Calculated properties

ordered RhAl₀.₅Ga₀.₅ (Fm-3m), 1:1 superlattice
functional: HSEsol
density of states within about 0.4 eV of the Fermi level: 0.247 states/eV per atom

ordered ZrIn₀.₅Al₀.₅ (Cmmm)
functional: r2SCAN
lattice constant a: 6.158 Å
lattice constant b: 8.666 Å
lattice constant c: 3.097 Å
density: 6.515 g/cm³
mean distance to the nearest neighbour: 3.076 Å
mean distance from Al to its 12 nearest neighbours: 3.080 Å